Calculated properties

Bi₄Ta₂O₁₁ (space group P-1, No. 2), gap: G0W0, wavelength: 532, pitch: 239, height: 266
functional: r2SCAN with the gap of G0W0 from r2SCAN, with independent particles
film's refractive index n at 532 nm: 2.38
film's extinction coefficient k at 532 nm: 0.00

Tl₂PbZrSe₄ (space group C2/c, No. 15), gap: own, wavelength: 532, pitch: 239, height: 266
functional: r2SCAN, with independent particles
film's refractive index n at 532 nm: 4.59
film's extinction coefficient k at 532 nm: 1.07